Crystal; Case; Theory; Remark; Final-state energy, EFS, with the bare neutral dangling bond and HCl in the gas phase as the energy zero [eV]
Si dangling bond back-bonded to two Si and one O near the HfO₂/Si(001) interface; 0.6 Å into the Si from interface 2, the lower (001) face of Si against HfO2, total charge 0, reaction: Si• + HCl → Si-Cl + H; r2SCAN; "one path at one site in one model; the released atom ends up bonded, not free; not checked against measurements"; -0.32